Computed values

compound  space group  case  method  remark  result  expt.
Sc4GaTe2Se  P2/m  neutral Ga-on-Sc antisite (next to 2 Ga, 1 Se and 3 Te), 32-atom cell  DFT-r2SCAN  -  DOS within ~0.4 eV of E<sub>F</sub> 0.380 states/eV per atom  -
Ge<sub>2</sub>STe(110) surface  P2<sub>1</sub>/m  13.1 Å slab  DFT-PBEsol  -  surface energy per unit area 0.34 J/m²  -
Cs4Mg2Cd2Sb3As  Fmm2  -  PET-OMat-S (machine-learned potential)  -  bulk elastic modulus 16 GPa  -
Al<sub>3</sub>MoW<sub>2</sub>N<sub>6</sub>  P3m1  -  DFT-HSE06  doubtful: the cell's symmetry or starting geometry may have kept it from a lower structure  DOS within ~0.4 eV of E<sub>F</sub> 0.186 states/eV per atom; spin polarization ratio near the Fermi energy -26.97 %; largest single-site spin moment (m<sub>max</sub>) 0.384 Bohr magnetons  -
SnAg<sub>2</sub>BaSe<sub>3</sub>Te  P1  Cd<sub>Ag</sub> center (site 1 of 2), 1/8 substitution  DFT-HSE06  doubtful: it includes the strain energy of another functional's geometry  substitutional energy 0.54 eV  -
Mn2Fe3  C2/m  -  MACE-MPA-0 (machine-learned potential)  -  cell volume per atom 10.9 A^3/atom  -
Pd<sub>14</sub>MnMg  P4/mmm  neutral V<sub>Pd</sub> center (site 1 of 5), relative to the pure elements, supercell of 32 atoms  OFR2  doubtful: it includes the strain energy of another functional's geometry  E<sub>f</sub> 1.48 eV  -
Zn6S2Se3Te  Cm  -  MS0  -  calculated maximum bandgap in the neighbourhood of the Fermi energy 1.517 eV; calculated gap between the highest occupied and lowest unoccupied levels 1.517 eV  -
NaSbS<sub>2</sub>  -  (001) slab, ≈11 Å thick, Na → Li substitution at the outermost Na sites  optB86b-vdW  -  calculated lowest direct bandgap 0.518 eV  -
Al<sub>5</sub>Cu<sub>2</sub>CoRh<sub>2</sub>(010) surface  Amm2  4.2 Å slab  DFT-PBEsol  -  DOS within ~0.2 eV of E<sub>F</sub> 0.603 states/eV per atom; largest single-site spin moment (m<sub>max</sub>) 0.000 Bohr magnetons  -
YMnSi  Pnma  neutral Mn vacancy, 24-atom cell  DFT-HSE06  -  DOS within ~0.4 eV of E<sub>F</sub> 0.431 states/eV per atom; spin polarization ratio near the Fermi energy -10.80 %; total spin moment per cell 3.817 Bohr magnetons; largest single-site spin moment (m<sub>max</sub>) 4.152 Bohr magnetons  -
InZn<sub>15</sub>  P-6m2  Au<sub>Zn</sub> center (site 3 of 5), 1/45 substitution  MACE-MPA-0 (machine-learned potential)  -  substitutional energy -0.54 eV  -
AmCl<sub>3</sub>  P6<sub>3</sub>/m  -  DFT-r2SCAN  doubtful: it includes the strain energy of another functional's geometry  ΔH<sub>f</sub> -2.30 eV per atom  formation enthalpy -977.8 kJ/mol (298.15 K)
CoNiCuSi  F-43m  -  DFT (LDA)  doubtful  largest single-site spin moment (m<sub>max</sub>) 0.000 Bohr magnetons  -
Ba<sub>5</sub>Sb<sub>4</sub>(001) surface  Cmce  4.5 Å slab  DFT (LDA)  doubtful: it includes the strain energy of another functional's geometry  surface energy per unit area 0.60 J/m²  -
PtRu<sub>2</sub>Ti<sub>3</sub>  P4/mmm  -  DFT-r2SCAN  -  cell length a 3.126 Å; cell length c 9.098 Å; theoretical density 10.10 g/cm³; mean distance to the closest neighbouring atom 2.664 Å; shortest interatomic contact 2.647 Å  -
La2Fe2P2N  C2/m  (110) surface, 3.5 Å film  DFT-r2SCAN  -  work function 2.54 eV  -
ordered Rb1.5K0.5ZnSn  No. 6  -  DFT-r2SCAN  -  m<sub>h</sub>* (harmonic average over directions) 1.148 m₀  -
Tl2MnSnCl6  R-3  (11-20) surface, 11.1 Å film  HSE12  not the ground state  calculated VBM–CBM gap 3.88 eV  -
CuYO<sub>3</sub>  Pbcm  N<sub>O</sub> center (next to 2 Cu), 1/24 substitution  DFT-HSE06  -  cell length a 3.740 Å; cell parameter along the b axis 12.29 Å; cell length c 5.268 Å; mean dopant–neighbour distance over the 2 closest atoms 1.816 Å; change in average atomic volume 0.597 %  -
AlAu<sub>2</sub>La<sub>2</sub>(100) surface  P4/mbm  11.8 Å slab  DFT-PBEsol  -  surface energy per unit area 1.20 J/m²  -
Pt4Co3NiGa4  P-1  -  PET-OMat-S (machine-learned potential)  -  G<sub>Hill</sub> 56.93 GPa; VRH-averaged elastic modulus E 153.8 GPa; frequency of the highest optical mode at Γ in the computed cell 227.9 cm^-1; energy relative to the composition-weighted average of PtNiGa and PtCoGa in their C2/m forms 6.072 meV per atom; isotropic Poisson ratio (VRH) 0.350; v<sub>L</sub> (polycrystal) 4.341 km s⁻¹  -
Bi<sub>2</sub>Sb<sub>4</sub>Se<sub>3</sub>Te<sub>6</sub>  Cm  nanosheet, 2 layers thick  r²SCAN+D3(BJ)  -  m<sub>e</sub>* 0.10 m₀  -
Si2GeC2  Cm  -  DFT-r2SCAN  -  ΔH<sub>f</sub> 0.08 eV per atom  -
Hg<sub>2</sub>CdS<sub>3</sub>(100) surface  I-4m2  8.3 Å slab  WC  -  E<sub>vac</sub> − E<sub>VBM</sub> 5.68 eV  -
Mo<sub>4</sub>Se<sub>7</sub>S  R3m  nanosheet, 2 layers thick  LDA+SOC  -  calculated VBM–CBM gap 1.23 eV  -
InNi<sub>3</sub>RuSi<sub>7</sub>  Cmc2<sub>1</sub>  long dopant–dopant distance  vdW-DF-cx  -  DOS within ~0.4 eV of E<sub>F</sub> 0.289 states/eV per atom  -
MoWV<sub>2</sub>Si<sub>8</sub>  P2/m  Sn<sub>Si</sub> center (next to 1 Mo, 5 Si, 2 V and 2 W), 1/16 substitution  DFT-r2SCAN  -  substitutional energy 2.10 eV  -
Cd2HgSe3  Imm2  Li substituting for Hg, 1 in 5  DFT-r2SCAN  -  cell length a 4.329 Å; cell parameter along the b axis 12.98 Å; cell length c 6.098 Å; mean dopant–neighbour distance over the 4 closest atoms 2.537 Å; change in average atomic volume -1.756 %  -
Ir<sub>3</sub>Ba<sub>2</sub>O<sub>8</sub>(110) surface  C2/m  5.6 Å slab  DFT-r2SCAN  -  surface energy per unit area 0.74 J/m²  -
Al<sub>4</sub>Y<sub>5</sub>La  P4/mmm  neutral V<sub>Y</sub> center (site 3 of 3), supercell of 40 atoms  DFT-HSE06  -  DOS within ~0.4 eV of E<sub>F</sub> 0.544 states/eV per atom  -
AuCuV<sub>10</sub>  C2/m  -  DFT-r2SCAN  -  DOS within ~0.4 eV of E<sub>F</sub> 1.018 states/eV per atom; G<sub>Hill</sub> 71.60 GPa; VRH-averaged elastic modulus E 191.2 GPa; energy relative to the composition-weighted average of V<sub>5</sub>Au and V<sub>5</sub>Cu in their Cmmm forms -2.169 meV per atom; isotropic Poisson ratio (VRH) 0.335; v<sub>L</sub> (polycrystal) 6.027 km s⁻¹  -